{"compound": "HfTaGe", "space_group": "#139", "method": "DFT-LDA", "remark": "doubtful: it includes the strain energy of another functional's geometry", "formation enthalpy [eV per atom]": -0.61}
{"compound": "MgLa2HfO6", "space_group": "#148", "system": "on the lattice of MgLa2GeO6", "method": "GGA-PBEsol", "m_e* [m_e]": 1.74}